Computed values

Within transition-state theory on r²SCAN+rVV10, the reaction Si-H* + Si2Cl6 → Si-Si(SiCl3)Cl2* + HCl (ligand exchange on a hydrogen-ended surface; SiCl3 = trichlorosilyl) on Si(111), with one H on each top Si atom (1.15 nm² cell) (remark: not checked against measurements) is found to have a log10 of the rate of crossing the barrier in s⁻¹ (from the gas at 1 Torr, per free site, 100 °C) of -27.8, a log10 of the rate of crossing the barrier in s⁻¹ (from the gas at 1 Torr, per free site, 200 °C) of -21.8, a log10 of the rate of crossing the barrier in s⁻¹ (from the gas at 1 Torr, per free site, 300 °C) of -17.8, a log10 of the rate of crossing the barrier in s⁻¹ (from the gas at 1 Torr, per free site, 400 °C) of -15.0, a log10 of the rate constant of crossing the barrier in s⁻¹ (from the adsorbed state, 100 °C) of -19.4 and a log10 of the rate constant of crossing the barrier in s⁻¹ (from the adsorbed state, 200 °C) of -12.7.
The etch step (*O)3Ge(OH) + HF(g) → (*O)3GeF + H2O(g) (HF replacing OH; Ge in place of the reacting Si atom) on α-cristobalite SiO2(101) surface with 4.9 single silanols/nm² (periodic slab with a lateral area of 1.63 nm²) was studied in transition-state theory on RPBE//r²SCAN+rVV10 (remark: r2SCAN+rVV10 missed its lab check on barriers), where its log10 of the rate of crossing the barrier in s⁻¹ (from the gas at 1 Torr, per free site, 25 °C) equals -8.5, its log10 of the rate of crossing the barrier in s⁻¹ (from the gas at 1 Torr, per free site, 250 °C) equals -3.9, its log10 of the rate of crossing the barrier in s⁻¹ (from the gas at 1 Torr, per free site, 600 °C) equals -1.4, its log10 of the rate constant of crossing the barrier in s⁻¹ (from the adsorbed state, 25 °C) equals -3.9, its log10 of the rate constant of crossing the barrier in s⁻¹ (from the adsorbed state, 250 °C) equals 3.1 and its log10 of the rate constant of crossing the barrier in s⁻¹ (from the adsorbed state, 600 °C) equals 6.8.